DFT results

| Compound | Space group | Theory | Result |
|---|---|---|---|
| Ta2AgZn | No. 35 | DFT (r2SCAN) | E_f 0.05 eV atom⁻¹ |
| KNdSiS4 | P21 | r2SCAN+rVV10 | average Bader volume of K 21.5 Å^3; average Bader volume of Nd 18.9 Å^3; average Bader volume of Si 5.4 Å^3; average Bader volume of S 32.3 Å^3 |
| YRuGe | No. 62 | DFT (r2SCAN) | unscreened Drude plasma energy 2.93 eV; lowest principal unscreened plasma frequency 2.05 eV; lowest plasmon energy 16.80 eV; solar absorptance of an opaque sample 49 %; visible light transmission (VLT) through a 10 nm film 28 %; spectral extent of optical hyperbolicity 0.00 eV |
| Sr3Ga2(SeO3)6 | No. 167 | DFT (r2SCAN) | Se–O nearest-neighbor distance 1.66 angstrom; Ga–O nearest-neighbor distance 1.98 angstrom; Sr–O nearest-neighbor distance 2.58 angstrom |
| Sc2MgSn2 | P4/mbm | DFT (r2SCAN) | density of states at the Fermi level with spin-orbit coupling 0.37 per eV per atom |
| CeMn2Ge4O12 | No. 125 | r2SCAN+U shifted to the HSE06 gap | calculated onset–gap separation (E_onset − E_gap) 0.00 eV; threshold energy for direct absorption of 10 per micrometer 1.80 eV; direct-transition absorption coefficient α(589 nm) 0.68 per μm; limiting efficiency of a 0.5-micrometre-thick solar cell based on the direct absorption spectrum 15.8 % |
| Cu5Au4Zn2 | P2/m | DFT (r2SCAN) | plasma frequency ω_p 6.53 eV; Fermi velocity v_F (rms) 9.13 ×10⁵ m/s; figure of merit ρ_0λ 11.2 ×10⁻¹⁶ Ω m²; ω_p,min 6.28 eV; largest intraband plasma frequency 6.90 eV; ρ_0λ along the best axis 10.4 ×10⁻¹⁶ Ω m² |
| RbMnPO4 | No. 4 | r2SCAN+U | Néel temperature 3.8 K; T_MF 18 K; T_CW -21 K; width of the magnon spectrum 1.7 meV; highest magnon speed 0.46 km s⁻¹; minimum spin-wave velocity 0.08 km s⁻¹ |